DFT results

Task: estimate the GGA-PBE result for a nanosheet of HfZrS2Se2 (under an in-plane biaxial strain of +1.5%).
Answer: average nearest-neighbor distance 2.616 angstrom, z_max − z_min of the atomic positions 3.192 angstrom, minimum first-shell distance around Zr 2.593 angstrom and first-shell Zr bond distance (max.) 2.720 angstrom

Task: estimate the vdW-DF-cx result for VSiC2 [P6_3mc] (-1.5% strain applied along the [1-100] axis).
Answer: mean density of states in a window of roughly ±0.2 eV centred on EF 0.493 states/eV per atom